Simulation summary

transition-state theory on r2SCAN+rVV10 predicts that the reaction WF5* + H2 → WHF4* + HF on amorphous SiO2 (4.1 OH per nm²) that has undergone O-H* + WF6 → O-WF5* + HF (cell footprint 1.45 nm², gas pressure set to 10 Pa) (remark: not checked against measurements; one patch of a glass that a learned potential made; the reference surface relaxed to a lower form; the slab has a lower form) has a log10 of the net rate per site in s⁻¹ at 150 °C, ignoring competing reactions of -17.3, a log10 of the net rate per site in s⁻¹ at 250 °C, ignoring competing reactions of -13.6, a log10 of the net rate per site in s⁻¹ at 350 °C, ignoring competing reactions of -11.0 and a log10 of the net rate per site in s⁻¹ at 450 °C, ignoring competing reactions of -9.2.